First-principles data

| compound | space group | method | result |
|---|---|---|---|
| Sr6RhAu2 | P21/c | r²SCAN | Rh 4d orbital occupancy per atom 9.2; DOS-weighted average of E − E_F over occupied Rh 4d states -1.81 eV; Au 5d orbital occupancy per atom 9.9; DOS-weighted average of E − E_F over occupied Au 5d states -4.60 eV |
| C2H13B11KNO | C2/m | r²SCAN+rVV10 | O 2p orbital occupancy per atom 4.7; DOS-weighted average of E − E_VBM over occupied O 2p states -2.62 eV; N 2p orbital occupancy per atom 3.9; DOS-weighted average of E − E_VBM over occupied N 2p states -5.29 eV; H 1s orbital occupancy per atom 0.9; DOS-weighted average of E − E_VBM over occupied H 1s states -3.22 eV |
| rhombohedral LiGeF3 | R-3 | r²SCAN+rVV10 | Ge 4s orbital occupancy per atom 1.5; DOS-weighted average of E − E_VBM over occupied Ge 4s states -4.35 eV; Ge 4p orbital occupancy per atom 1.1; DOS-weighted average of E − E_VBM over occupied Ge 4p states -3.65 eV; F 2p orbital occupancy per atom 5.6; DOS-weighted average of E − E_VBM over occupied F 2p states -4.51 eV |
| orthorhombic Yb3O4Br | Cmcm | r²SCAN | Yb 5d orbital occupancy per atom 1.2; DOS-weighted average of E − E_VBM over occupied Yb 5d states -2.93 eV; Yb 4f orbital occupancy per atom 13; DOS-weighted average of E − E_VBM over occupied Yb 4f states -1.56 eV; O 2p orbital occupancy per atom 4.9; DOS-weighted average of E − E_VBM over occupied O 2p states -2.34 eV |
| CsAgCeBr6 | P-31c | r²SCAN+rVV10 | Cs 5p orbital occupancy per atom 6.0; DOS-weighted average of E − E_VBM over occupied Cs 5p states -7.26 eV; Ag 4d orbital occupancy per atom 9.9; DOS-weighted average of E − E_VBM over occupied Ag 4d states -2.00 eV; Ce 5d orbital occupancy per atom 2.0; Ce 4f orbital occupancy per atom 1.0 |
| tetragonal Sr2Pt4ZnSi3 | P-4m2 | r²SCAN | Pt 5d orbital occupancy per atom 9.1; DOS-weighted average of E − E_F over occupied Pt 5d states -3.92 eV; Zn 3d orbital occupancy per atom 10; DOS-weighted average of E − E_F over occupied Zn 3d states -7.57 eV; Si 3p orbital occupancy per atom 3.1; DOS-weighted average of E − E_F over occupied Si 3p states -3.78 eV |
| cubic Cd4Te3Se | P-43m | r²SCAN+rVV10 | Cd 4d orbital occupancy per atom 10; DOS-weighted average of E − E_VBM over occupied Cd 4d states -8.24 eV; Te 5s orbital occupancy per atom 1.9; DOS-weighted average of E − E_VBM over occupied Te 5s states -10.72 eV; Te 5p orbital occupancy per atom 5.1; DOS-weighted average of E − E_VBM over occupied Te 5p states -1.91 eV |
| hexagonal ScTa6Sn6 | P6/mmm | r²SCAN | Sc 3d orbital occupancy per atom 1.9; DOS-weighted average of E − E_F over occupied Sc 3d states -1.55 eV; Ta 5d orbital occupancy per atom 4.1; DOS-weighted average of E − E_F over occupied Ta 5d states -2.33 eV; Sn 5s orbital occupancy per atom 1.3; DOS-weighted average of E − E_F over occupied Sn 5s states -8.03 eV |
| Ta3MoMn2 | P4/mmm | r²SCAN | Ta 5d orbital occupancy per atom 4.0; DOS-weighted average of E − E_F over occupied Ta 5d states -2.55 eV; Mo 4d orbital occupancy per atom 5.4; DOS-weighted average of E − E_F over occupied Mo 4d states -2.24 eV; Mn 3d orbital occupancy per atom 5.9; DOS-weighted average of E − E_F over occupied Mn 3d states -1.77 eV |
| tetragonal TaNb5Sb2 | P-4m2 | r²SCAN | Ta 5d orbital occupancy per atom 4.1; DOS-weighted average of E − E_F over occupied Ta 5d states -1.95 eV; Nb 4d orbital occupancy per atom 4.4; DOS-weighted average of E − E_F over occupied Nb 4d states -1.91 eV; Sb 5s orbital occupancy per atom 1.3; DOS-weighted average of E − E_F over occupied Sb 5s states -10.68 eV |
| monoclinic CeCmCl5 | P21/m | r²SCAN+U | Ce 5d orbital occupancy per atom 1.4; DOS-weighted average of E − E_VBM over occupied Ce 5d states -4.97 eV; Ce 4f orbital occupancy per atom 1.3; DOS-weighted average of E − E_VBM over occupied Ce 4f states -0.98 eV; Cm 6d electron count per atom (filled states) 1.6; occupied Cm 6d band center relative to the VBM -4.51 eV |
| PtAg3Au4 | I4/mmm | r²SCAN | Pt 5d orbital occupancy per atom 9.3; DOS-weighted average of E − E_F over occupied Pt 5d states -2.36 eV; Ag 4d orbital occupancy per atom 9.9; DOS-weighted average of E − E_F over occupied Ag 4d states -4.58 eV; Au 5d orbital occupancy per atom 9.8; DOS-weighted average of E − E_F over occupied Au 5d states -4.26 eV |
| orthorhombic Pd2Cu5Zn | Pbam | r²SCAN | Pd 4d orbital occupancy per atom 9.5; DOS-weighted average of E − E_F over occupied Pd 4d states -3.18 eV; Cu 3d orbital occupancy per atom 9.8; DOS-weighted average of E − E_F over occupied Cu 3d states -2.58 eV; Zn 3d orbital occupancy per atom 10; DOS-weighted average of E − E_F over occupied Zn 3d states -7.38 eV |
| trigonal InCrWO6 | P-31c | r²SCAN+U | W 5d orbital occupancy per atom 2.9; DOS-weighted average of E − E_VBM over occupied W 5d states -5.19 eV; O 2p orbital occupancy per atom 4.9; DOS-weighted average of E − E_VBM over occupied O 2p states -3.39 eV |
| cubic La3Ni3Sb4 | I-43d | r²SCAN | La 5d orbital occupancy per atom 2.3; DOS-weighted average of E − E_F over occupied La 5d states -2.36 eV; La 4f orbital occupancy per atom 0.2; DOS-weighted average of E − E_F over occupied La 4f states -1.42 eV; Ni 3d orbital occupancy per atom 8.9; DOS-weighted average of E − E_F over occupied Ni 3d states -1.40 eV |
| monoclinic SrCuSbS3 | P21/m | r²SCAN | Cu 3d orbital occupancy per atom 9.8; DOS-weighted average of E − E_VBM over occupied Cu 3d states -2.00 eV; Sb 5s orbital occupancy per atom 2.0; DOS-weighted average of E − E_VBM over occupied Sb 5s states -8.52 eV; Sb 5p orbital occupancy per atom 2.2; S 3p orbital occupancy per atom 5.0 |
| monoclinic Cu6Au3Ga | P21/m | r²SCAN | Ga 4p orbital occupancy per atom 2.8; DOS-weighted average of E − E_F over occupied Ga 4p states -4.08 eV |
| orthorhombic NiRh6Pt5 | Immm | r²SCAN | Ni 3d orbital occupancy per atom 8.6; DOS-weighted average of E − E_F over occupied Ni 3d states -2.33 eV; Rh 4d orbital occupancy per atom 8.2; DOS-weighted average of E − E_F over occupied Rh 4d states -2.83 eV; Pt 5d orbital occupancy per atom 8.8; DOS-weighted average of E − E_F over occupied Pt 5d states -3.87 eV |
| monoclinic Y2Nb4In3C3 | C2/c | r²SCAN | Y 4d orbital occupancy per atom 2.0; Nb 4d orbital occupancy per atom 4.0; DOS-weighted average of E − E_F over occupied Nb 4d states -2.93 eV; In 5s orbital occupancy per atom 1.0; DOS-weighted average of E − E_F over occupied In 5s states -6.31 eV; In 5p orbital occupancy per atom 2.3 |
| Ti10Nb4Ga | C2/m | r²SCAN | Ga 4p orbital occupancy per atom 2.8; DOS-weighted average of E − E_F over occupied Ga 4p states -2.40 eV |
| monoclinic K2NaCo(CN)6 | P21/c | r²SCAN | K 3p orbital occupancy per atom 6.0; DOS-weighted average of E − E_VBM over occupied K 3p states -11.26 eV; Co 3d orbital occupancy per atom 7.6; DOS-weighted average of E − E_VBM over occupied Co 3d states -1.56 eV; C 2p orbital occupancy per atom 2.5; DOS-weighted average of E − E_VBM over occupied C 2p states -2.76 eV |
| tetragonal LiBiCu2O4 | P4/nmm | r²SCAN+U | O 2p orbital occupancy per atom 5.1; DOS-weighted average of E − E_VBM over occupied O 2p states -3.02 eV |
| monoclinic CaYSc2S4 | P2/m | r²SCAN | Y 4d orbital occupancy per atom 2.2; Sc 3d orbital occupancy per atom 1.9; DOS-weighted average of E − E_F over occupied Sc 3d states -3.49 eV; S 3p orbital occupancy per atom 4.9; DOS-weighted average of E − E_F over occupied S 3p states -5.38 eV |
| PbSnTe2 | R-3m | r²SCAN+rVV10 | Pb 6s orbital occupancy per atom 1.9; DOS-weighted average of E − E_VBM over occupied Pb 6s states -8.09 eV; Pb 6p orbital occupancy per atom 1.8; Sn 5s orbital occupancy per atom 1.9; DOS-weighted average of E − E_VBM over occupied Sn 5s states -6.23 eV; Sn 5p orbital occupancy per atom 1.9 |
| triclinic C19H12ClF3O3 | P-1 | r²SCAN+rVV10 | C 2p orbital occupancy per atom 2.6; DOS-weighted average of E − E_VBM over occupied C 2p states -5.17 eV; H 1s orbital occupancy per atom 0.6; DOS-weighted average of E − E_VBM over occupied H 1s states -6.36 eV; O 2p orbital occupancy per atom 4.5; DOS-weighted average of E − E_VBM over occupied O 2p states -4.51 eV |
| Pd5InTe | P4/mmm | r²SCAN | Te 5s orbital occupancy per atom 1.7; DOS-weighted average of E − E_F over occupied Te 5s states -13.11 eV; Te 5p orbital occupancy per atom 4.1; DOS-weighted average of E − E_F over occupied Te 5p states -5.05 eV |
| cubic Fr4RbHg3F12 | Im-3m | r²SCAN | Rb 4p orbital occupancy per atom 5.9; DOS-weighted average of E − E_F over occupied Rb 4p states -8.51 eV; Hg 5d orbital occupancy per atom 9.8; DOS-weighted average of E − E_F over occupied Hg 5d states -4.65 eV; F 2p orbital occupancy per atom 5.7; DOS-weighted average of E − E_F over occupied F 2p states -2.50 eV |
| MgTi2O4 | I41/a | r²SCAN+U | Ti 3d orbital occupancy per atom 2.1; DOS-weighted average of E − E_VBM over occupied Ti 3d states -3.41 eV; O 2p orbital occupancy per atom 5.1; DOS-weighted average of E − E_VBM over occupied O 2p states -5.02 eV |
| monoclinic Sr2Zn2Ga | C2/m | r²SCAN | Zn 3d orbital occupancy per atom 10; DOS-weighted average of E − E_F over occupied Zn 3d states -7.23 eV; Ga 4s orbital occupancy per atom 1.7; DOS-weighted average of E − E_F over occupied Ga 4s states -5.89 eV; Ga 4p orbital occupancy per atom 3.5; DOS-weighted average of E − E_F over occupied Ga 4p states -1.62 eV |
| TbPdSb2 | P4/nmm | r²SCAN | Tb 5d orbital occupancy per atom 2.2; DOS-weighted average of E − E_F over occupied Tb 5d states -2.73 eV; Pd 4d orbital occupancy per atom 9.4; DOS-weighted average of E − E_F over occupied Pd 4d states -3.31 eV; Sb 5s orbital occupancy per atom 1.6; DOS-weighted average of E − E_F over occupied Sb 5s states -9.59 eV |
| C8H4O4Sn | C2 | r²SCAN+rVV10 | Sn 5s orbital occupancy per atom 1.7; DOS-weighted average of E − E_VBM over occupied Sn 5s states -3.76 eV; Sn 5p orbital occupancy per atom 1.1; DOS-weighted average of E − E_VBM over occupied Sn 5p states -3.59 eV; H 1s orbital occupancy per atom 0.7; DOS-weighted average of E − E_VBM over occupied H 1s states -6.07 eV |
| monoclinic Li3PmHo2S6 | C2/m | r²SCAN | Pm 5d orbital occupancy per atom 1.8; Ho 5d orbital occupancy per atom 1.8; S 3p orbital occupancy per atom 4.9; DOS-weighted average of E − E_VBM over occupied S 3p states -1.76 eV |